Compound  Method  Remark  Shortest Mo_ads–Mo_surf distance [Å]  Closest C(ads)–Mo(surf) contact [Å]  Closest H(ads)–Mo(surf) contact [Å]  Closest N(ads)–Mo(surf) contact [Å]  Closest Cl(ads)–Mo(surf) contact [Å]  Maximum Mo-C bond length within the adsorbate [Å]
Mo((CH3)3CN)2(CH3)Cl adsorbed on Mo(110)  rev-vdW-DF2  a ligand is bound by another atom than usual  2.49  2.33  2.03  2.06  2.63  2.67